{"formula": "CoAl", "sg": "#221", "case": "free-standing (111) nanofilm (thickness 1.87 nm), 23-layer slab, Al-terminated on both sides", "xc": "GGA-PBEsol", "remark": "not checked against measurements", "energy ΔE above the bulk crystal at T = 0 K with Al metal as the reservoir for atoms in excess of stoichiometry [eV/atom]": 0.148, "excess energy per unit nominal surface area at 0 K with metallic aluminum as the reference for surplus atoms [J m⁻²]": 1.97}
{"formula": "WSi2", "sg": "I4/mmm", "case": "free-standing 0.58 nm diameter [110] nanowire, 9 atoms per repeat, as W3Si6", "xc": "RPBE on rescaled r2SCAN geometries", "remark": "not checked against measurements; partly reconstructed from the ideal cut", "energy per atom relative to the bulk crystal at 0 K [eV/atom]": 1.122, "excess energy normalized by the nominal surface area at 0 K [J m⁻²]": 1.91}
{"formula": "Nb", "sg": "#229", "case": "freestanding nanowire (growth direction [110], diameter 0.63 nm), 8-atom repeat unit", "xc": "r²SCAN", "remark": "not checked against measurements", "energy per atom relative to the bulk crystal at 0 K [eV/atom]": 1.819, "excess energy normalized by the nominal surface area at 0 K [J m⁻²]": 2.51}
{"formula": "CoSi", "sg": "#198", "case": "freestanding nanowire (growth direction [110], diameter 0.42 nm), 8 atoms per unit cell, composition Co4Si4", "xc": "r²SCAN", "remark": "not checked against measurements; partly reconstructed from the ideal cut; magnetic here, unlike the bulk, perhaps spuriously", "energy per atom relative to the bulk crystal at 0 K [eV/atom]": 1.612, "excess energy normalized by the nominal surface area at 0 K [J m⁻²]": 2.55}